Simulation summary

formula, space group, functional, σ_abs at the first N K-edge XAS peak (BSE) [Mb]
NOBr, P21/c, the Bethe-Salpeter equation for an X-ray absorption spectrum (on r²SCAN's bands), 13.85